Compound; Space group; Theory; Swelling on filling with H [%]; Mean binding energy of H in the voids [eV]; H atoms taken up per formula unit; Energy above rivals once filled with H [meV per atom]; Volume that each H atom adds [Å³]
FeCo10B3; Fm-3m, No. 225; r2SCAN; 2.1; -0.18; 1.5; 82; 1.98